Computed values

an MFM capacitor at V = 0 (film: Pca21 Hf₀.₅Zr₀.₅O₂ (001), both electrodes: TiN (111) with Ti termination) (8 cation planes thick, ordered alloy, rock-salt TiN strained to fit the film, abrupt single-domain model, polarization counted from cubic fluorite, polarized from bottom to top, with one O vacancy between cation planes 7 and 8 from the bottom, on a site that is fourfold in the bulk, one per 79 Å², neutral cell, planes counted from the interface that the polarization points away from) was studied in r2SCAN+rVV10 (remark: not checked against measurements; the film became distorted at an interface), where its defect-induced band shift relative to the Fermi level in cation plane 1 equals 0.00 eV, its defect-induced band shift relative to the Fermi level in cation plane 2 equals 0.01 eV, its defect-induced band shift relative to the Fermi level in cation plane 3 equals 0.03 eV, its defect-induced band shift relative to the Fermi level in cation plane 4 equals 0.06 eV, its defect-induced band shift relative to the Fermi level in cation plane 5 equals 0.08 eV and its defect-induced band shift relative to the Fermi level in cation plane 6 equals 0.11 eV.